First-principles data

Crystal	Symmetry	Method	Result
CdIn<sub>6</sub>Sn<sub>4</sub>Sr<sub>3</sub>	Immm, orthorhombic	r2SCAN+rVV10	calculated band gap 0.0 eV
AgGa<sub>3</sub>Y<sub>3</sub>	C2/m, monoclinic	DFT-r2SCAN	ρ 6.11 g/cc; energy relative to the most stable decomposition products 19 meV atom⁻¹; E<sub>coh</sub> 4.06 eV atom⁻¹; DOS at E<sub>F</sub> 0.49 per eV per atom